Calculated properties

Compound	Symmetry	Theory	Remark	Result
CaLuO(BO3)	P21/m	r2SCAN	without LO-TO splitting	top optical phonon 1388 cm⁻¹
BiSb(AsO₄)₂	Pm, No. 6	HSE06	-	calculated least direct gap 4.75 eV